Computed values

Q: What does rev-vdW-DF2 give for the W<sub>2</sub>Cl<sub>10</sub> crystal (molecular solid of P-1 symmetry, primitive cell containing 1 formula unit, packing assumed from the corresponding molybdenum compound) (remark: the crystal's electronic state is unsure)?
A: The mean W-Cl bond length is 2.355 Å, the shortest intermolecular Cl-Cl contact is 3.46 Å and the shortest intermolecular W-Cl contact is 4.27 Å.